PbSb2O6-type calcium metaantimonate, Ca interstitial (Ca_i), at the chemical potential limit most favorable to the defect
functional: r2SCAN with HSE06 band edges
remark: further charges may be stable
midgap formation energy: 1.05 eV

Sn3O4 (P42/mbc), electrons
functional: HSE06 with spin–orbit coupling
peak thermoelectric power factor per relaxation time at 600 K for a thermopower magnitude of 100 μV/K or more: 16 ×10¹⁰ W/(m K² s)

Ag3VSe2S2 (#35), negative charge carriers (e⁻)
functional: HSE06 with spin–orbit coupling
remark: The electrons are so heavy that they may hop rather than move in bands, which the calculation assumes
Seebeck coefficient at 300 K and a carrier concentration of 1e+18 cm⁻³: -782 μV K⁻¹
Seebeck coefficient at 300 K and a carrier concentration of 1e+19 cm⁻³: -584 μV K⁻¹
Seebeck coefficient at 300 K and a carrier concentration of 1e+20 cm⁻³: -388 μV K⁻¹
Seebeck coefficient at 300 K and a carrier concentration of 1e+21 cm⁻³: -204 μV K⁻¹

Cr2VMoO6 (#146)
functional: r2SCAN
Curie temperature: 366 K
T_ord (mean field): 694 K

Nb3TeCl7 (#164)
functional: r2SCAN with spin–orbit coupling
remark: The undoped crystal's own electrons and holes change the coefficient by 10 μV/K or more up to 10¹⁸ per cm³ at 600 K and up to 10²⁰ at 900 K, and the second set's often at heavier doping and lower temperature too. Those values, of which some even have their sign reversed, hang on the gap, and on giving electrons and holes the same relaxation time. r2SCAN usually makes a gap too narrow. HSE06 gives these bands a gap of 1.57 eV; The holes are so heavy that they may hop rather than move in bands, which the calculation assumes
S_undoped(600 K) with DOS scattering: -64 μV K⁻¹

Ca2CoRh2 (#71)
functional: r2SCAN with spin–orbit coupling
m_L(Rh) with spins along the a direction: 0.053 μ_B
Co orbital moment for magnetization along the c axis: 0.068 μ_B
Rh orbital moment for magnetization along the c axis: 0.047 μ_B

Cd2Ge2AsP3 (#5)
functional: r2SCAN
rms displacement u_rms of Cd along [100] at T = 298 K: 0.119 Å
u_rms(Cd) along b at 298 K: 0.113 Å
rms displacement of Cd along c at 298 K: 0.112 Å
rms displacement u_rms of Ge along [100] at T = 298 K: 0.086 Å
u_rms(Ge) along b at 298 K: 0.089 Å
rms displacement of Ge along c at 298 K: 0.088 Å

Cu3GeO2(PO4)2 (#11), temp. 600 K
functional: r2SCAN
four-phonon percentage of the total scattering rate of heat-carrying phonons: 25
coherences' conductivity κ_C as a percentage of total lattice thermal conductivity: 39

C14H14N2O3 (P-1)
functional: r2SCAN+rVV10 shifted to the HSE06 gap
constringence: 10

VPt4 (I4/m)
functional: r2SCAN
magnitude of e²qQ/h at the V site: 0.162 MHz
EFG tensor eigenvalue V_zz for Pt: -4.70 ×10²¹ V/m²
EFG asymmetry parameter η at the Pt site: 0.90

lithium hexafluoroantimonate(V) (#148), Mo on the Sb site (Mo_Sb), at the chemical potential limit most favorable to the defect
functional: r2SCAN with HSE06 band edges
formation energy at the VBM for charge state 0: 0.01 eV

Ag2AuNpCl8 (#2)
functional: r2SCAN+U
EFG tensor eigenvalue V_zz for Au: -17.3 ×10²¹ V/m²
EFG asymmetry parameter η at the Au site: 0.18
magnitude of e²qQ/h at the Au site: 229 MHz
highest Au NQR frequency: 115 MHz